Calculated properties

Within PBEsol, tetragonal ordered U2Co2Ga0.5Al0.5 (P4/m, #83) is found to have a bulk modulus of 165 GPa. orthorhombic Zr2W3B3 (Cmcm, #63) was studied in r2SCAN, where its formation energy equals -0.54 eV/atom. Within r2SCAN, monoclinic aluminum orthoborate (C2/c, #15) is found to have a calculated band gap of 6.72 eV. Within r2SCAN, rhombohedral CaScCF (R3m, #160) is found to have a formation energy of -1.61 eV/atom.